thallium difluorophosphate (TlPO₂F₂) in Cmcm / r2SCAN+rVV10 / O NQCC (absolute value): 4.57 MHz / position of the highest-frequency peak in the oxygen NQR spectrum: 1.36 MHz / F-site V_zz: 17.3 ×10²¹ V/m² / EFG asymmetry parameter η at the F site: 0.03